Calculations on a surface In atom (bonded to 3 P, and to N of the adsorbate; 0.2 Å below the adsorbate-free surface's top heavy atom; one of 2 alike) beside reacted Sn(NMe2)4 (split into C6H18N3Sn (on In) and C2H6N (on P)) on pristine InP(110) (coverage 0.68 per nm²) with r²SCAN ΔSCF on r²SCAN+rVV10 geometries (remark: its lab check passed, but had no case like this; other products may be lower) yield a core-level In 3d5/2 binding-energy shift (relative to the substrate's own line) of -0.01 eV, an initial-state part of the In 3d5/2 shift (relative to the substrate's own line) of -0.20 eV and a final-state (screening) part of the In 3d5/2 shift (relative to the substrate's own line) of 0.19 eV.
Calculations on a surface In atom (bonded to 5 O, and to Br of the adsorbate; 1.6 Å below the adsorbate-free surface's top heavy atom) beside reacted HBr (split into Br (on In) and H (on O)) on (111) facet of In2O3 in the bixbyite structure, hydroxylated to 3.4 bridging OH per nm² (coverage 0.56 per nm²) with HSE06 ΔSCF on r²SCAN+rVV10 geometries (remark: its lab check passed, but had no case like this; other products may be lower) yield a core-level In 3d5/2 binding-energy shift (relative to the substrate's own line) of 0.64 eV.